Simulation summary

When an inhibitor layer of (dimethylamino)dimethyl(3,3,3-trifluoropropyl)silane (bound by SiMe2(C2H4CF3)(NMe2) + H* → SiC5H10F3* + C2H7N) on amorphous Al2O3 with 7.2 OH per nm² (1.11 nm² cell, 0.9 molecules per nm²) is calculated with r2SCAN+rVV10 (remark: one patch of a glass that a learned potential made; the slab has a lower form), the mean length of the Si-O bonds to the surface is 1.64 Å, the mean length of the F-Al bonds to the surface is 2.36 Å, the mean Bader charge of a molecule's largest adsorbed fragment is 0.81 e and the change in the cell's dipole moment from the uninhibited surface (positive if its positive end points outward) is 0.15 e Å.